Calculated properties

With r2SCAN+U, we obtain for Mg7NiMn6O14 (P4mm, no. 99) a volume of 10.1 Å³ per atom.
Calculations on HfTi5Cr6Ge6 (Amm2) with r²SCAN yield a volume of 15.3 Å³ per atom.